First-principles data

Recoil-free γ-ray resonance absorption by tin-119 in BaZnIn₂Sn in #44 was studied in DFT (r2SCAN), where its isomer shift against CaSnO3 or SnO2 (Sn) equals 2.25 mm/s, its quadrupole splitting (Sn) equals 1.23 mm/s, its field gradient Vzz (Sn) equals -14.5 ×10²¹ V/m² and its field gradient's asymmetry (Sn) equals 0.41.